First-principles data

formula & symmetry & functional & result \\
\hline
Mg₂Zn & P6₂22, no. 180 & r²SCAN & optical absorption per unit volume of a small spherical particle in water between 400 and 700 nm 7.0 μm²/μm³; optical absorption per unit volume of a small spherical particle in water between 700 and 1350 nm 1.5 μm²/μm³ \\
Zr₂MnCoIr₂Al₂ & P4̄m2, no. 115 & r²SCAN & density of states at the Fermi level 0.26 per eV per atom \\